Simulation summary

Within DFT-HSE06, a sheet of As1 P1 is found to have an IP of 6.3 eV.
N1 O2 Zr6 (Pnnm, no. 58) was studied in vdW-DF2, where its calculated VBM–CBM gap equals 0.0 eV.
A (010) slab of Y2Ni2Sn intermetallic (Immm, no. 71) (film thickness 11.1 Å) was studied in DFT-HSE06, where its workfunction equals 3.7 eV.
Within DFT-HSE06, the (311) surface of Pt (Fm-3m) (5.9 Å film) is found to have a N(E) within ~0.2 eV of E_F of 0.647 states/eV per atom.
Within SG4, a (001) slab of WRh2 intermetallic (I41/amd, no. 141) (film thickness 17.2 Å) (remark: doubtful: it includes the strain energy of another functional's geometry) is found to have a γ_surf of 3.5 J/m^2.
Within DFT-HSE06, a neutral vacancy on the aluminum sublattice in Ir7Al intermetallic (Fm-3m, no. 225) (supercell of 32 atoms) (remark: doubtful) is found to have a N(E) within ~0.4 eV of E_F of 0.517 states/eV per atom.
Within BLYP, a (100) slab of F4 K1 Mo1 Na1 O2 (P4/nmm, no. 129) (film thickness 12.0 Å) (remark: doubtful: the cells may differ in a second way, such as a distortion that only some of them made, so their differences needn't come from the stated change) is found to have a conduction band minimum below the vacuum level of 3.6 eV.
Within PET-MAD-S 1.6+D3(BJ) (machine-learned potential), Cd4 Hg1 S4 Se1 (Cm, no. 8) (remark: without LO-TO splitting) is found to have an ω_max(Γ) of 292 1/cm.
the titanium gallium oxide Ti3GaO (Cmcm, no. 63) was studied in OFR2, where its N(E) within ~0.4 eV of E_F equals 0.659 states/eV per atom.
Within DFT (LDA), a (010) film of calcium indium bromide CaInBr3 (thickness of about 14 Å, with substitution of the outermost In by Ag) is found to have a calculated smallest direct gap of 2.866 eV.
The (11-20) surface of InGa4AsSb4 (R3m) (6.5 Å film) was studied in DFT-PBEsol (remark: doubtful: the gap is so narrow that the bands may be crossed or inverted), where its calculated smallest direct gap equals 0.346 eV.
Within DFT-PBEsol, a (100) film of Ca6GaAl intermetallic (~13 Å thick ({110} of the parent tetragonal lattice)) is found to have a N(E) within ~0.2 eV of E_F of 0.901 states/eV per atom.
Within SevenNet-l3i5 (machine-learned potential), the cesium mercury phosphide Cs4HgP2 (R-3m, no. 166) is found to have a c44 of 4.40 GPa, a Poisson's ratio ν_H in the Hill approximation of 0.316, a polycrystalline P-wave velocity of 1.925 km s⁻¹, an aggregate shear-wave velocity V_S of 0.998 km s⁻¹ and a Debye temperature from elastic wave velocities of 91.49 K.
Substitutional gold on the copper site in YCu4Al2 intermetallic (I4/mmm, no. 139) (1 out of 16) was studied in mBEEF (remark: doubtful: it includes the strain energy of another functional's geometry), where its substitutional energy equals -0.8 eV.
Within DFT-HSE06, RuTlOCl4 (C2/m) (remark: doubtful: it includes the strain energy of another functional's geometry) is found to have a formation energy from the elements of -0.7 eV/atom.
Within WC, TiNbMoCu (F-43m) is found to have a N(E) within ~0.4 eV of E_F of 0.898 states/eV per atom.
Within DFT-PBEsol, the manganese zinc fluoride MnZnF4 (P21/c, no. 14) (remark: not the ground state) is found to have a Debye temperature from elastic wave velocities of 385.9 K.
Within DFT-r2SCAN, a (10-10) slab of Mg2Ga intermetallic (P-62m, no. 189) (film thickness 14.0 Å) is found to have a mean nearest-neighbour distance of 2.858 angstrom, a separation of the film's two opposite outermost atomic planes of 12.44 angstrom and a minimum nearest-neighbour distance of 2.782 angstrom.
Within DFT-HSE06, Au2 Co1 Cu2 N2 Ni3 (Fmmm, no. 69) (remark: doubtful) is found to have a calculated VBM–CBM gap of 0.0 eV.
AuAgCuIn3 (C2/m) was studied in DFT-PBEsol, where its N(E) within ~0.4 eV of E_F equals 0.338 states/eV per atom.
Substitutional lithium on the ruthenium site in L12 NbRu3 (1 out of 24) was studied in DFT-HSE06, where its substitutional energy equals 0.9 eV.
Within WC, C2 S2 Sc3 Y1 (P3m1, no. 156) (remark: doubtful: it includes the strain energy of another functional's geometry) is found to have a formation energy from the elements of -1.4 eV/atom.
Within DFT-HSE06, the (010) surface of Sr5AgO6 (C2/m) (15.8 Å film) is found to have a calculated VBM–CBM gap of 0.0 eV.
Within optB86b-vdW, a neutral Si vacancy in La2InSi2 (P4/mbm) (30-atom cell, from the pure elements) (remark: doubtful: it includes the strain energy of another functional's geometry) is found to have an E_form of 1.4 eV.